Simulation summary

formula  case  theory  remark  result
gaseous In(allyl)⁺  doublet, cation of: (allyl)indium  ωB97X-D3(BJ)  -  Hirshfeld charge on the In atom 0.71 e; Hirshfeld charge on the allyl ligand 0.29 e; Hirshfeld spin population on the In atom 0.10; Hirshfeld spin population on the allyl ligand 0.90
gaseous InMe(PH3)⁻  doublet, anion of: methyl(phosphine)indium  ωB97X-D3(BJ)  more diffuse functions might bind the anion more  Hirshfeld charge on the In atom -0.53 e; Hirshfeld charge on the methyl ligand -0.43 e; Hirshfeld charge on the phosphine ligand -0.04 e; Hirshfeld spin population on the In atom 0.80; Hirshfeld spin population on the methyl ligand 0.06; Hirshfeld spin population on the phosphine ligand 0.14
gaseous InOBr⁻  doublet, anion of: bromooxoindium  ωB97X-D3(BJ)  -  Hirshfeld charge on the In atom 0.10 e; Hirshfeld charge on the O atom -0.61 e; Hirshfeld charge on the Br atom -0.49 e; Hirshfeld spin population on the In atom 0.37; Hirshfeld spin population on the O atom 0.54; Hirshfeld spin population on the Br atom 0.09
gaseous InMe3(C2H4)⁺  doublet, cation of: (ethylene)trimethylindium  ωB97X-D3(BJ)  -  Hirshfeld charge on the In atom 0.66 e; least positive Hirshfeld charge on one methyl ligand -0.06 e; most positive Hirshfeld charge on one methyl ligand 0.20 e; Hirshfeld charge on the ethylene ligand 0.26 e; Hirshfeld spin population on the In atom 0.13; lowest Hirshfeld spin population on one methyl ligand 0.04
gaseous InO(OH)⁻  doublet, anion of: hydroxooxoindium  ωB97X-D3(BJ)  -  Hirshfeld charge on the In atom 0.08 e; Hirshfeld charge on the lone O on the central In -0.64 e; Hirshfeld charge on the hydroxo ligand -0.45 e; Hirshfeld spin population on the In atom 0.41; Hirshfeld spin population on the lone O on the central In 0.54; Hirshfeld spin population on the hydroxo ligand 0.05
gaseous InMe2(NH2)⁺  doublet, cation of: amidodimethylindium  ωB97X-D3(BJ)  -  Hirshfeld charge on the In atom 0.81 e; Hirshfeld charge on each methyl ligand -0.05 e; Hirshfeld charge on the amido ligand 0.29 e; Hirshfeld spin population on the In atom 0.03; Hirshfeld spin population on each methyl ligand 0; Hirshfeld spin population on the amido ligand 0.97
gaseous InMe2(NHMe)⁺  doublet, cation of: dimethyl(methylamido)indium  ωB97X-D3(BJ)  -  Hirshfeld charge on the In atom 0.77 e; Hirshfeld charge on each methyl ligand -0.05 e; Hirshfeld charge on the methylamido ligand 0.33 e; Hirshfeld spin population on the In atom 0.03; Hirshfeld spin population on each methyl ligand 0; Hirshfeld spin population on the methylamido ligand 0.97
gaseous InF3(PMe3)⁺  doublet, in loosely held pieces, cation of: trifluoro(trimethylphosphine)indium  ωB97X-D3(BJ)  -  Hirshfeld charge on the In atom 1.02 e; least positive Hirshfeld charge on one F atom -0.31 e; most positive Hirshfeld charge on one F atom -0.28 e; Hirshfeld spin population on the In atom 0.01; lowest Hirshfeld spin population on one F atom 0.00; highest Hirshfeld spin population on one F atom 0.03
gaseous InBr3(NCMe)⁺  doublet, cation of: (acetonitrile)tribromoindium  ωB97X-D3(BJ)  -  Hirshfeld charge on the In atom 0.62 e; least positive Hirshfeld charge on one Br atom -0.09 e; most positive Hirshfeld charge on one Br atom 0.06 e; Hirshfeld charge on the acetonitrile ligand 0.36 e; Hirshfeld spin population on the In atom 0.01; lowest Hirshfeld spin population on one Br atom 0.00
gaseous InCl2⁻  singlet, anion of: indium dichloride  ωB97X-D3(BJ)  -  Hirshfeld charge on the In atom 0.02 e; Hirshfeld charge on each Cl atom -0.51 e
gaseous InMe3(OH2)⁺  doublet, cation of: aquatrimethylindium  ωB97X-D3(BJ)  -  Hirshfeld charge on the In atom 0.69 e; least positive Hirshfeld charge on one methyl ligand -0.06 e; most positive Hirshfeld charge on one methyl ligand 0.19 e; Hirshfeld charge on the aqua ligand 0.23 e; Hirshfeld spin population on the In atom 0.12; lowest Hirshfeld spin population on one methyl ligand 0.04
gaseous InCl(NH2)  name: amidochloroindium  ωB97X-D3(BJ)  -  Hirshfeld charge on the In atom 0.49 e; Hirshfeld charge on the Cl atom -0.30 e; Hirshfeld charge on the amido ligand -0.19 e; Hirshfeld spin population on the In atom 0.69; Hirshfeld spin population on the Cl atom 0.12; Hirshfeld spin population on the amido ligand 0.19
gaseous InMe3(SMe2)  name: (dimethyl sulfide)trimethylindium  ωB97X-D3(BJ)  -  Hirshfeld charge on the In atom 0.45 e; Hirshfeld charge on each methyl ligand -0.23 e; Hirshfeld charge on the dimethyl sulfide ligand 0.26 e
gaseous InMe(OH)2⁻  doublet, anion of: dihydroxo(methyl)indium  ωB97X-D3(BJ)  -  Hirshfeld charge on the In atom 0.19 e; Hirshfeld charge on the methyl ligand -0.31 e; least positive Hirshfeld charge on one hydroxo ligand -0.45 e; most positive Hirshfeld charge on one hydroxo ligand -0.44 e; Hirshfeld spin population on the In atom 0.70; Hirshfeld spin population on the methyl ligand 0.15
gaseous In(NMe2)3⁺  doublet, cation of: tris(dimethylamido)indium  ωB97X-D3(BJ)  -  Hirshfeld charge on the In atom 0.75 e; least positive Hirshfeld charge on one dimethylamido ligand -0.07 e; most positive Hirshfeld charge on one dimethylamido ligand 0.39 e; Hirshfeld spin population on the In atom 0.01; lowest Hirshfeld spin population on one dimethylamido ligand 0.01; highest Hirshfeld spin population on one dimethylamido ligand 0.97
gaseous InMeF⁻  singlet, anion of: fluoro(methyl)indium  ωB97X-D3(BJ)  -  Hirshfeld charge on the In atom -0.08 e; Hirshfeld charge on the methyl ligand -0.42 e; Hirshfeld charge on the F atom -0.50 e